First-principles data

rhombohedral Mo2Zr2C3 in R3m, #160, neutral Zr vacancy (V_Zr) (6-fold site), 28-atom cell, from the pure elements by PET-MAD-S 1.6 (machine-learned potential) => E_form 4.9 eV
tetragonal Rh4ZrHfMg2 in P4/mmm, #123, neutral Rh vacancy (V_Rh), 32-atom cell, from the pure elements by DFT-PBEsol => E_form 2.5 eV
tetragonal CuIr4La2Si3 in P-4m2, #115, neutral Si vacancy (V_Si) (5-fold site), 30-atom cell, from the pure elements by hybrid DFT (HSE06) (remark: doubtful: it includes the strain energy of another functional's geometry) => E_form 4.0 eV
ZrOsAs in P31m, neutral As vacancy (next to 3 Os and 6 Zr), 27-atom cell, from the pure elements by DFT-PBEsol => E_form 3.5 eV
tetragonal Sn2InMg7 in I4/mmm, #139, neutral antisite Mg on the Sn sublattice (Mg_Sn), 30-atom cell, from the pure elements by MS0 (remark: doubtful: it includes the strain energy of another functional's geometry) => E_form 1.5 eV
monoclinic Mo3WS4Te4 in Cm, #8, neutral antisite W on the Te sublattice (W_Te) (site 1 of 4), 24-atom cell, from the pure elements by DFT (LDA) (remark: doubtful: it includes the strain energy of another functional's geometry) => E_form 4.7 eV
orthorhombic SnBa3S4 in Pmm2, #25, neutral Sn vacancy (V_Sn), 32-atom cell, from the pure elements by r2SCAN+SOC => E_form 0.3 eV
tetragonal CoRhY2C in P4/mmm, #123, neutral antisite Rh on the Co sublattice (Rh_Co), 30-atom cell, from the pure elements by r2SCAN+rVV10 => E_form -0.3 eV
tetragonal MoHfSi4 in P4/mmm, #123, neutral Mo vacancy (V_Mo), 24-atom cell, from the pure elements by DFT (r2SCAN) => E_form 4.4 eV
Sr2H2BrI in P4mm, neutral Sr vacancy (site 1 of 2), 24-atom cell, from the pure elements by DFT (LDA) (remark: doubtful: it includes the strain energy of another functional's geometry) => E_form 7.4 eV
orthorhombic TiZr2GeO8 in Cmm2, #35, neutral antisite Ge on the Zr sublattice (Ge_Zr) (site 1 of 2), 24-atom cell, from the pure elements by DFT-PBEsol => E_form 5.6 eV
monoclinic IrCuS2 in P21/m, #11, neutral antisite Ir on the S sublattice (Ir_S) (site 2 of 2), 32-atom cell, from the pure elements by DFT (LDA) (remark: doubtful: it includes the strain energy of another functional's geometry) => E_form 4.2 eV